Simulation summary

low quartz (silicon(IV) oxide), interstitial B, μ_tot(q = +1) = 0 μB, μ_tot(q = 0) = 1 μB, q = 0 in a metastable atomic configuration | DD-r2SCAN (remark: one charge is never the lowest (negative U); such values missed their lab check) | lattice relaxation energy in charge state +1, starting from the relaxed structure of charge state 0: 1.89 eV | Huang–Rhys factor S for relaxation in charge state +1 from the geometry of charge state 0: 73 | effective mode energy in charge state +1, one-dimensional +1/0 configuration coordinate: 22 meV | effective mode energy in charge state 0, one-dimensional +1/0 configuration coordinate: 23 meV | PL FWHM (0 K, hole capture, initial charge 0): 0.63 eV
the reaction SiClI* → SiCl* + I* on Si-terminated HfSi(210) (axes b < c < a) | harmonic transition-state theory on RPBE//rev-vdW-DF2 | 200 °C forward rate constant, log10(k/s⁻¹): 11.2 | 300 °C forward rate constant, log10(k/s⁻¹): 11.4 | 400 °C forward rate constant, log10(k/s⁻¹): 11.6 | log10 kb (s⁻¹ per site, unit coverages) at 300 °C: 9.6
clean Si(001)-2x1, As top layer, neutral Sn atom on Si's site, A = 2.36 nm² per surface cell | r2SCAN+rVV10 | average Sn–host bond length for Sn in the second atomic layer: 2.61 angstrom | d̄(Sn–host), third layer, inter-row site: 2.57 angstrom | mean Sn–host bond length in the fourth atomic layer (between the dimer rows): 2.56 angstrom | d̄(Sn–host), fourth layer, under-row site: 2.50 angstrom | mean distance from tin in the sixth atomic layer to its bonded host neighbours: 2.53 angstrom | mean Sn–host bond length in the ninth atomic layer: 2.53 angstrom
otherwise clean InN(10-10), reaction In(CH3)2* + H* → InCH3* + CH4(g) (elimination from an adsorbed fragment; the group's CH3 leaves with the other site's H) at two bonded surface atoms (In-H and N-In(CH3)2), 1.61 nm² cell | r2SCAN+rVV10 (remark: the surface rearranged as it relaxed) | d(C–H) at the TS (bond formed): 1.51 angstrom | TS bond length of the In–C bond that is cleaved: 2.39 angstrom | TS bond length of the In–H bond that is cleaved: 1.99 angstrom | lower limit of the transition-state imaginary frequency: 1280 cm^-1